| Compound | Symmetry | System | Method | Remark | Result |
|---|---|---|---|---|---|
| MnCoSn₄ | C2/m | Co-site Ni (NiCo), sublattice concentration 1/4 | r2SCAN | doubtful | substitution energy E_sub -0.2 eV |
| ordered Hg₀.₅Zn₀.₅Te (010) | Pna2₁ | 8.9 Å slab | HSE06 | - | average nearest-neighbor distance ⟨dNN⟩ 2.654 Å; z_max − z_min of the slab's atomic positions 7.263 Å; minimum distance between any two atoms 2.586 Å |
| InBiTe₂ | R3m | In-site Tl (TlIn), sublattice concentration 1/7 | revTPSS | doubtful: it includes the strain energy of another functional's geometry | substitution energy E_sub -0.3 eV |
| Ga₄N₃P | - | thin (112̄0)-oriented layer, around 8 Å in thickness, indices relative to the ordered structure's axes, outermost P exchanged for Sb | BEEF-vdW | - | conduction band minimum below the vacuum level 4.4 eV |
| ordered Sc₀.₅In₀.₁₂₅Ga₀.₃₇₅N | P3m1 | neutral Ga vacancy (VGa) (site 2 of 3), 48-atom cell, chemical potentials of the pure elements | HSE06 | doubtful: it includes the strain energy of another functional's geometry | E_f 7.4 eV |
| TiMo₅Pt₂ | P4̄m2 | - | PBEsol | - | DOS within ~0.4 eV of EF 1.024 states/eV per atom |
| ordered Hf₀.₅Ti₁.₅P (100) | I4mm | 3.6 Å slab | SCAN+rVV10 | doubtful: it includes the strain energy of another functional's geometry | surface energy per unit area 2.3 J/m^2 |
| CdInSbSe | - | thin (112̄0)-oriented layer, around 9 Å in thickness, indices relative to the ordered structure's axes, outermost Sb exchanged for As | r2SCAN | - | calculated direct band gap 1.388 eV |
| TiPdGe | P6₃mc | - | LDA | - | DOS within ~0.2 eV of EF 0.395 states/eV per atom |
| ZrTi₂VSi₈ | Amm2 | - | HSE06 | - | DOS within ~0.4 eV of EF 0.283 states/eV per atom |
| YScPd2 | - | (110) film, about 7 Å thick, with Pt for the outermost Pd | HSE06 | - | DOS within ~0.2 eV of EF 0.557 states/eV per atom |
| Pt₄Au₅ | I4/mmm | neutral Au vacancy (VAu) (next to 6 Au and 6 Pt), 27 atoms/cell | SG4 | - | DOS within ~0.4 eV of EF 0.908 states/eV per atom |
| iron orthovanadate | Pnc2 | Fe-site Pb (Pb_Fe), sublattice concentration 1/4 | N12 | not the ground state; doubtful: it includes the strain energy of another functional's geometry | substitution energy E_sub 0.3 eV |
| Ti5Mo3 | P4/mmm | (110) surface, 11.2 Å film | PBEsol | - | DOS within ~0.2 eV of EF 1.534 states/eV per atom |
| Ba2TlNbO6 | I4/m | Hg substituting for Tl, 1 in 4 | MACE-MPA-0 (machine-learned potential) | - | substitution energy E_sub 1.3 eV |
| ordered Zn₀.₇₅Cd₀.₂₅GeN₂ | P1 | - | vdW-DF-C09 | - | mh* (harmonic average over directions) 0.535 m_e |
| Zn₃Al₂Se₆ | R3 | Zn-site In (InZn), 8.33% In-doped | PBEsol | doubtful: the moment doesn't fit the electron count, so bands are partly filled on this k-mesh | net spin magnetization integrated over the cell 0.509 μB; maximum local spin moment 0.106 μB |
| RbCu₄Se₃ | P4/mmm | Cu-site Au (AuCu), sublattice concentration 1/16 | vdW-DF3-opt2 | doubtful: it includes the strain energy of another functional's geometry | substitution energy E_sub 0.6 eV |
| Sr₂Pd₄AuGa₃ | P4̄m2 | - | PET-MAD-S 1.6 (machine-learned potential) | - | bulk elastic modulus 86 GPa |
| CaThBr₆ | Pmma | - | rVV10 | - | calculated largest eigenvalue gap in the neighborhood of the Fermi level 2.093 eV; calculated HOMO-LUMO gap 2.093 eV |
| Ir2CoGe4 | C2/m | (110) surface, 9.8 Å film | PBEsol | - | DOS within ~0.2 eV of EF 0.622 states/eV per atom |
| Gd₂AgZn (110) | P4/mmm | 10.1 Å slab | SOGGA | - | DOS within ~0.2 eV of EF 1.255 states/eV per atom; electron spin polarization in an energy window around EF -5.51 %; maximum local spin moment 6.879 μB |
| Sn₅S₆ | C2/m | - | PBEsol | - | frequency of the lowest Γ-point optical mode (negative values denote imaginary frequencies) 45.29 cm-1 |
| ordered Hf₀.₅Ti₀.₅Pd₂Al (112̄0) | P6̄m2 | 10.6 Å slab | PBEsol | - | surface energy per unit area 1.9 J/m^2 |